quartz (SiO2) (space group P3_221), Al_Si-F_O associate, charge +1, spin 1/2, about C1 symmetry, nucleus: O with 1 Si at 1.65 Å and 1 Al at 1.72 Å, with the most spin | PBEsol on HSE06 geometries (remark: HSE06, which gave the structure, may spread the hole too far) | a_iso(¹⁷O) -10.3 MHz | ¹⁷O dipolar hyperfine coupling T (A∥ = a_iso + 2T) -45.4 MHz | net spin within the atom's Voronoi cell 0.297 electrons
monoclinic HfO2, Ti_Hf-Vac_O associate, charge +1, spin 1/2, on the O site with 3 Hf at a mean 2.08 Å, about C1 symmetry, nucleus: O with 1 Ti at 2.12 Å and 3 Hf at 2.13 to 2.21 Å, 2.12 Å from the atom with the most spin | HSE | a_iso(¹⁷O) -4.25 MHz | ¹⁷O dipolar hyperfine coupling T (A∥ = a_iso + 2T) -2.71 MHz | CQ(¹⁷O) 0.52 MHz | asymmetry of the EFG tensor 0.48 | net spin within the atom's Voronoi cell 0.016 electrons | p-orbital spin population in the atom's PAW sphere 0.005 electrons